Calculated properties

compound & case & method & remark & result \\
\hline
freestanding ZrO$_{2}$ membrane with ($\bar{1}$01) faces and 8 cation layers, derived from the monoclinic P21/c polymorph & adsorbate density 4 H$_{2}$O/35 Å² on each face & one-shot HSE06 on r2SCAN+rVV10 orbitals and geometries & not checked against measurements; some molecules are loosely bound and turn easily; sensitive to the arrangement of H; the k-mesh can miss a band edge & ionisation potential averaged over the two faces 7.76 eV; E$_{ea}$ averaged over the two sides 2.34 eV \\
Pca2_1 Hf$_{0.5}$Zr$_{0.5}$O$_{2}$ (100) slab in vacuum (3 cation layers) & polar axis along c, alternating Hf and Zr planes, clean surfaces & HSE06 on r2SCAN+rVV10 geometries & this method missed its lab check; it may have no barrier to the lower form; only metastable; the k-mesh can miss a band edge & bulk-based ionization potential (IP) of the positive polar face 8.42 eV; ionization energy from the bulk VBM at the negative polar surface 8.57 eV \\